First-principles data

Zn4Sb2IBr (space group I-4), on the lattice of Zn4As2IBr | SCAN | calculated band gap 1.45 eV